Task: estimate the r2SCAN+rVV10 result for orthorhombic ordered Mg0.5Cd2.5As2 in No. 59.
Answer: ρ_calc 5.85 g/cm³, energy above the convex hull of competing phases 2 meV/atom and cohesive energy (E_coh) 2.33 eV per atom